compound, space group, system, theory, transverse elastic wave velocity in the polycrystal [km/s], θ_D from elastic constants [K]
LiCoIrSi, F4̄3m, 1:1 superlattice, LDA, 3.319, 497.6